Computed values

[r2SCAN] hexagonal wurtzite ZnO, (0001) layer under equibiaxial strain of -2%, domain-wall-free polarity inversion through the h-BN-like layered structure (remark: not checked against measurements): barrier height for polarization switching = 372.6 meV per formula unit
[PBEsol] calcium- and vanadium-codoped wurtzite AlN, with 4.17% and 2.08% of cation sites occupied, respectively, zero stress, one Al45Ca2VN48 SQS supercell, best unconstrained minimum-energy path found for switching 48 f.u. (remark: not checked against measurements): barrier height for polarization switching = 83.6 meV per formula unit
[r2SCAN+rVV10] wurtzite-structure AlN alloyed with B at 25% cation-site occupancy, B atoms filling entire columns along c, Al36B12N48 cell relaxed to zero stress, spatially uniform P reversal passing through the layered hexagonal configuration (remark: not checked against measurements): barrier height for polarization switching = 467.4 meV per formula unit, total energy change on polarization reversal with the dopant configuration frozen = 0.0 meV per formula unit
[PBEsol] vacancy-compensated Ba-doped Pca2₁ HfO2, Ba on 3.12% of cation sites and vacancies on 1.56% of O sites, 0 GPa, one Hf31BaO63 quasirandom supercell, spatially uniform +P to −P switching, cross-plane oxygen motion through Pbcm (remark: not checked against measurements): barrier height for polarization switching = 157.8 meV per formula unit, total energy change on polarization reversal with the dopant configuration frozen = -0.1 meV per formula unit, spontaneous polarization Ps (half the switched charge along c) = 64.9 μC cm⁻²
[LDA] zinc- and silicon-codoped wurtzite AlN, with 16.7% and 16.7% of cation sites occupied, respectively, cell relaxed to zero stress, single Al32Zn8Si8N48 SQS, all units switched together via the layered hexagonal phase (remark: not checked against measurements): barrier height for polarization switching = 293.4 meV per formula unit, total energy change on polarization reversal with the dopant configuration frozen = 0.1 meV per formula unit, spontaneous polarization Ps (half the switched charge along c) = 139.8 μC cm⁻²
[PBEsol] vacancy-compensated Pb-doped Pca2₁ Hf0.5Zr0.5O2, Pb on 3.12% of cation sites and vacancies on 1.56% of O sites, zero stress, single Zr16Hf15PbO63 SQS cell, homogeneous polarization switching with polar and spacer layers interchanged (remark: not checked against measurements; another path to the same state is lower): barrier height for polarization switching = 97.5 meV per formula unit
[r2SCAN] vacancy-compensated Gd-doped Pca2₁ Hf0.5Zr0.5O2, Gd on 12.5% of cation sites and vacancies on 3.12% of O sites, zero stress, one Hf14Zr14Gd4O62 SQS supercell, best unconstrained minimum-energy path found for switching 32 f.u. (remark: not checked against measurements): barrier height for polarization switching = 65.4 meV per formula unit
[r2SCAN+rVV10] w-GaN:La with La at 8.33% of cation sites, (0001) film, +3% biaxial strain, Ga44La4N48 SQS cell, homogeneous polarization switching via the h-BN-like structure (remark: not checked against measurements): barrier height for polarization switching = 392.1 meV per formula unit, total energy change on polarization reversal with the dopant configuration frozen = 1.4 meV per formula unit, spontaneous polarization Ps (half the switched charge along c) = 115.3 μC cm⁻²